Calculated properties

Crystal & Symmetry & Functional & Stiffness coefficient c46 [GPa] \\
\hline
CrSiO2 & No. 13 & r2SCAN+U & -6.2 \\